First-principles data

formula & space group & method & C11 [GPa] & C12 [GPa] & C13 [GPa] & C33 [GPa] & C44 [GPa] & C14 [GPa] \\
\hline
BaZr4Te8 & R-3m & r2SCAN+rVV10 & 73.8 & 17.2 & 14.8 & 32.6 & 14.1 & -7.3 \\